Calculated properties

Calculations on an O vacancy in a stack of amorphous HfO2 between TiN(111) electrodes with 5.2 more O per nm² (9.4 Å from the electrode's outer plane at interface 1, in the amorphous HfO2, at a site bonded to 4 Hf, 8.6×10¹³ per cm²) with LAK (remark: one site in one model) yield an equilibrium defect charge state at the electrode's Fermi level of 0.00 e.